Within r²SCAN, CeIn2 [Imma] is found to have a 5p orbital population per In atom (occupied states) of 2.1 and an occupied In 5p band centre relative to E_F of -2.49 eV.
Sc3ZrP4 [Cmmm] was studied in r²SCAN, where its real permittivity ε′ at 633 nm equals 9.0 and its ε″(633 nm) equals 10.
AgAlP2S6 [C2] was studied in r2SCAN+rVV10, where its single-crystal elastic constant C11 equals 124 GPa, its single-crystal elastic constant C12 equals 45.3 GPa, its single-crystal elastic constant C13 equals 5.5 GPa, its single-crystal elastic constant C22 equals 125 GPa, its single-crystal elastic constant C23 equals 6.5 GPa and its single-crystal elastic constant C33 equals 35.8 GPa.
CaSiP2 [I-42d] was studied in r²SCAN, where its m_h* (ab plane) equals 0.66 m0 and its c-axis hole effective mass equals 0.29 m0.
Within r2SCAN+rVV10, Ba6Ge2ON [Fm-3m] is found to have an ε_2^inter(0.5 eV) of 7.4, an ε_2^inter(0.75 eV) of 3.0, an ε_2^inter(1 eV) of 1.3, an ε_2^inter(1.25 eV) of 3.6, an ε_2^inter(1.5 eV) of 5.2 and an ε_2^inter(2 eV) of 7.1.
Within r²SCAN, the 197Au Mössbauer effect in ScMg2Au [F-43m] is found to have a gold quadrupole splitting Δ of 0.00 mm/s.
Within r2SCAN+rVV10, Rb4TlO3 [Cc] is found to have a theoretical E_g^dir of 0.85 eV and a theoretical E_g^SOC of 0.61 eV.
(NH4)2CuF4·2H2O [C2/c] was studied in HSE06, where its size of the largest magnetic moment inside any copper atomic sphere equals 0.81 Bohr magnetons.